1. As12 Be3 Ge5 Si1 Zn3 (C2, no. 5): r2SCAN formation enthalpy -0.2 eV atom⁻¹